Q: What does rev-vdW-DF2 give for Mn(C11H12N)(CO)3 (solid) (crystal of discrete molecules packed in P-1, 2 f.u. in the primitive cell)?
A: The density is 1.566 g/cm³ and the lowest optical phonon wavenumber at Γ is 29 cm-1.

Task: estimate the r2SCAN meta-GGA result for N_O at a perfect a-type screw dislocation in the basal plane in hexagonal ZnO [P63mc, hexagonal] (Burgers vector 1/3⟨11-20⟩, line along ⟨11-20⟩, core structure: shuffle set, in the middle of a six-membered ring, one defect per 12.9 Å of line).
Answer: distance from N to its nearest atom (at the core, charge 0) 2.01 Å, Löwdin charge of N (at the core, charge 0) -1.29 e, Hirshfeld moment of N (at the core, charge 0) 0.63 μB, distance of its best site from the core's centre (charge 0) 1.2 Å and excess Voronoi volume of its best site in the clean core (charge 0) 0.6 %

Q: What does DD-r²SCAN + one-dimensional multiphonon theory with HSE06 coupling give for titanium incorporated on the tin sublattice in tetragonal rutile SnO2 (net spin moment: 1 μB for charge +1, 0 μB for charge 0) (remark: from an extrapolated curve; near or past the s-wave limit, so it only shows fast capture; such values missed their lab check badly, and real capture can be far faster)?
A: The direct multiphonon capture cross-section at 300 K (hole capture at charge 0) is 4.2e-14 cm².

Q: What does r2SCAN meta-GGA give for C on Si's site next to a vacancy of O in alpha-quartz SiO2 [P3221] (net spin 0 μB at charge -2 and 1 μB at charge -3, in a metastable form at charge -2) (remark: it has rearranged away from the named sites; an unsure charge correction; such values missed their lab check)?
A: The relaxation energy (charge -2, from the geometry of charge -3) is 2.24 eV.

Task: estimate the r2SCAN meta-GGA result for Ta substituting for Si at the 90° Si-core basal Shockley partial in hexagonal SiC [P63mc, hexagonal] (4H polytype, Burgers vector 1/3⟨1-100⟩, line along ⟨11-20⟩, glide plane (0001), core structure: glide set, with the single-period reconstruction, one defect per 12.3 Å of line) (remark: not checked against measurements).
Answer: transition level above the bulk valence band (+1/0, at the core) 1.60 eV, transition level above the bulk valence band (0/-1, at the core) 1.82 eV and transition level above the bulk valence band (+1/0, in the bulk) 2.18 eV

Q: What does r2SCAN meta-GGA give for O-site Cl in amorphous Ga-Zn mixed oxide ([Ga]:[Zn] = 1:1) (at an O site with original bond lengths of 1.86 and 1.87 Å (Ga–O) and 1.93 Å (Zn–O)) (remark: a learned potential made the glass; not checked against measurements; one site in one model)?
A: The Fermi level, counted upwards from the conduction band minimum, at which the ion takes two electrons and parts into a neutral O vacancy and a distant ion (charge +1) is -0.13 eV.

Task: estimate the r²SCAN+rVV10 result for non-polar orthorhombic (Pbcn) HfO2 with La on 6.25% of the cation sites and compensating vacancies on 1.56% of the O sites (clamped to the polar phase's (001) plane at -1% biaxial strain, in its own lowest orientation, one quasi-random Hf30La2O63 cell) (remark: not checked against measurements).
Answer: energy relative to the polar Pca21 film 68.0 meV per formula unit

Task: estimate the PW6B95-D3(BJ)//ωB97X-D3(BJ) result for the encounter complex in the gas-phase protolytic reaction of InCl2I with HI yielding InClI2 and HCl (2S+1 = 1) (remark: not checked against measurements).
Answer: enthalpy at 298 K relative to the separated reactants -27.5 kJ/mol

Q: What does harmonic transition-state theory on r²SCAN+rVV10//rev-vdW-DF2 give for the reaction C2H2* → CHC* + H* on Si-terminated HfSi(210) (axes b < c < a) (remark: the same calculation in rev-vdW-DF2 missed its lab check on barriers; the barrier may be too low, as DFT didn't follow the whole path)?
A: The log10 of the forward rate constant in s⁻¹ (200 °C) is 0.1, the log10 of the forward rate constant in s⁻¹ (300 °C) is 2.5, the log10 of the forward rate constant in s⁻¹ (400 °C) is 4.2, the log10 of the backward rate constant in s⁻¹ (300 °C, per site at unit coverages) is 6.0 and the log10 of the reaction probability per collision from the gas (300 °C) is 0.0.

Q: What does RPBE + transition-state theory with a kT/h prefactor give for a Ge DB backed by three Ge atoms near the Ge(001)/GeO2 interface (0.9 Å into the Ge from interface 1, total charge 0, reaction: Ge• + HCl → Ge-Cl + H) (remark: one path at one site in one model; an end point may not be fully relaxed; may include a change elsewhere in the stack; not checked against measurements)?
A: The log10 of the zero-point-corrected forward rate per second (at 125 °C) is -6.2, the log10 of the zero-point-corrected forward rate per second (at 400 °C) is 1.8, the log10 of the zero-point-corrected reverse rate per second (at 125 °C) is 9.8 and the log10 of the zero-point-corrected reverse rate per second (at 400 °C) is 11.3.

Q: What does PBEsol ΔSCF on r²SCAN+rVV10 geometries give for an F atom (bonded to In of the surface; one of 2 alike) of reacted SF6 (split into F3S (with no bond to the surface), 2 × F (on In) and F (on P)) on clean (110)-oriented InP surface (surface concentration Γ = 0.68 nm⁻²) (remark: its lab check passed, but had no case like this; other products may be lower)?
A: The core-level F 1s binding energy (from the vacuum level of the adsorbate-free surface, calibrated to one measured line) is 688.96 eV.

Q: What does rev-vdW-DF2 give for Al(CH3)2 adsorbed on Al-terminated RuAl(100) precovered with 13.0 F per nm² (1.07 nm² cell) (remark: the surface itself rearranges)?
A: The net Bader charge on the adsorbate is 0.95 e, the work function change on adsorption is -0.74 eV and the highest harmonic wavenumber of the adsorbate is 3017 cm-1.

Task: estimate the r2SCAN meta-GGA result for C on N's site next to Si on N's site in beta-Si3N4 [P63/m] (in its lowest form at each charge) (remark: the pair may not be bound; its two charges lie on unlike sites or axes; not checked against measurements).
Answer: transition level above valence band (0/-2) 3.87 eV, pressure coefficient of the transition level's height above the valence band (0/-2) -7 meV/GPa and pressure coefficient of the transition level's depth below the conduction band (0/-2) 22 meV/GPa

Q: What does rev-vdW-DF2 give for SiH3N(CH3)2 adsorbed on Si-terminated NbSi2(10-12) precovered with 9.1 Cl per nm² (1.53 nm² cell) (remark: the surface itself rearranges; an adsorbed state may be short-lived; the layer has a lower arrangement that the search missed; the search may have missed a lower arrangement of the layer; may include a further rebuilding of the surface)?
A: The C-N bond length within the adsorbate is 1.45 Å, the N-Si bond length within the adsorbate is 1.72 Å and the longest Si-H bond length within the adsorbate is 1.51 Å.

Q: What does PBEsol on HSE06 geometries give for a complex of nitrogen incorporated on the oxygen sublattice and a missing yttrium atom in cubic Y2O3 (charge -1, spin 1/2, on the Y site with 6 O at a mean 2.28 Å, about C1 symmetry, nucleus: Y with 6 O at 2.24 to 2.33 Å, 5.0 Å from the atom with the most spin) (remark: this charge is never the stable one)?
A: The net spin on the atom (in its Voronoi cell) is 0.002 electrons.

Q: What does r²SCAN ΔSCF on r²SCAN+rVV10 geometries give for a Ta atom (in C8H24N4Ta; bonded to 4 N, and to Ge of the surface) of the adsorbed product of the step Ta(NMe2)5 → Ta(NMe2)4* + NMe2* on adsorbate-free Ge(100) with buckled Ge-Ge dimers in a p(2×2) arrangement (surface concentration Γ = 0.78 nm⁻²) (remark: not checked against measurements; the product may have lower forms; less sure for a transition metal in a compound)?
A: The initial-state part of the Ta 4f7/2 shift (relative to Ta bonded to 5 N in gaseous Ta(NMe2)5) is 2.23 eV.

Q: What does r2SCAN meta-GGA give for V_O near the orthorhombic HfO2(100)/amorphous Al2O3 interface (within a-Al2O3, 5.1 Å beyond interface 2, first shell of 3 Al) (remark: one site in one model; a lower structure may be missing; the same calculation in HSE06 missed its lab check)?
A: The transition level above valence band of orthorhombic HfO2 (+2/0) is 2.49 eV.

Q: What does HSE06 on r²SCAN geometries give for an O atom (bonded to 2 Ga and 1 Zn; 3.08 Å from the defect) at an O vacancy with one H 2.5 Å away (charge -1; as H on metal; the missing O was bonded to 2 In and 2 Zn; the metals nearest to the vacant site are In at 1.7 Å, Zn at 1.8 Å, In at 2.1 Å, Zn at 2.3 Å and Ga at 3.4 Å) in low-density a-InGaZnO4 (ρ = 5.24 g/cm³) (remark: such values missed their lab check; a learned potential made the glass; it may ionize in a larger cell; metals trap two of the electrons, and in HSE06 such forms are almost never as stable as charge +1)?
A: The quadrupole coupling C_Q of ¹⁷O is 5.40 MHz.

Task: estimate the binary-encounter-Bethe (BEB) theory on G0W0 levels//ωB97X-D3(BJ) result for gaseous MoCpH(CO)2 (name: dicarbonyl(cyclopentadienyl)hydridomolybdenum) (remark: not checked against measurements; a ground state's spin is unsure).
Answer: total electron-impact ionization cross section at 50 eV 23.5 Å², total electron-impact ionization cross section at 70 eV 24.9 Å², total electron-impact ionization cross section at 100 eV 24.3 Å², total electron-impact ionization cross section at 200 eV 19.5 Å², total electron-impact ionization cross section at 500 eV 11.6 Å² and total electron-impact ionization cross section at 1000 eV 7.06 Å²

Q: What does r²SCAN on PBEsol geometries give for W-site Mg at an edge dislocation with b ∥ ⟨100⟩ in cubic W [Im-3m, cubic] (slip vector ⟨100⟩ on (011), line sense along ⟨011⟩, one defect per 8.9 Å of dislocation length) (remark: this method missed its lab check)?
A: The binding energy to the dislocation (positive if they attract) is 1.16 eV.

Q: What does HISS give for Y on Zr's site next to interstitial H in HfZrO4 [Pc] (net spin 1 μB at charge +1 and 0 μB at charge 0, in a metastable form at charge 0) (remark: the same atoms are lower as another defect; the host itself traps this carrier about as well; this method missed its lab check)?
A: The transition level above valence band (+1/0) is 0.98 eV and the transition level below conduction band (+1/0) is 5.51 eV.

Task: estimate the rev-vdW-DF2 result for CH3C(C)NH2(a) → CH2C(C)NH2(a) + H(a) on CoSi2(110)-Co/Si (remark: the barrier may be too low, as DFT didn't follow the whole path).
Answer: C-H distance in the transition state (breaking bond) 1.66 Å, magnitude of the transition state's imaginary frequency (rigid slab) 494 cm-1, net Bader charge on the adsorbate in the transition state -1.65 e and zero-point correction to the forward barrier -0.14 eV

Q: What does ωB97X-D3(BJ) give for the gas-phase Hf(CH3)2I2···Al(CH3)3 adduct formed prior to ligand exchange to Hf(CH3)3I and Al(CH3)2I (2S+1 = 1)?
A: The Al-I distance (bond that the reaction forms) is 4.58 Å and the Al-I Mayer bond order (bond that the reaction forms) is 0.00.

Q: What does HSE06 on r²SCAN geometries give for an O atom (bonded to 3 Ga; 3.69 Å from the defect) at an O vacancy (charge +2; the missing O was bonded to 3 Ga; nearest metals Ga at 1.9 Å, Ga at 1.9 Å, Ga at 2.0 Å, Ga at 3.5 Å and Ga at 3.6 Å) in In-Ga-O in the amorphous phase (In:Ga at. ratio 1:5) (remark: such values missed their lab check; a learned potential made the glass)?
A: The quadrupole coupling C_Q of ¹⁷O is 4.90 MHz.